formula; symmetry; system; expt.; theory; E_vac − E_F [eV]
(10-10)-oriented silicon carbide surface; P6_3/mmc; 9.9 Å film; SiC (4H, P63mc): work function = 4.5 eV; r2SCAN meta-GGA; 6.1
(100)-oriented CoRhV2Ge2 surface; Pmn2_1; 5.6 Å film; -; GGA-PBE; 4.3
(10-10)-oriented Sn2ZnNi surface; P-3m1; 10.8 Å film; -; DFT-LDA; 4.5
tantalum disilicide; -; (0001) film, about 9 Å thick; -; GGA-PBEsol; 4.2
YTh3; Pm-3m; (111) surface, 11.5 Å film; -; r2SCAN+D3(BJ); 3.6
(110)-oriented rock-salt cerium monosulfide surface; -; 5.9 Å film; CeS (phase not stated): work function = 3.95 eV (1700 K, thermionic emission); GGA-PBEsol; 2.5
LaYAl6; P-6m2; (11-20) surface, 6.4 Å film; -; r2SCAN meta-GGA; 3.6
(110)-oriented PdCo2Mn surface; P4mm; 5.8 Å film; -; GGA-PBE; 4.5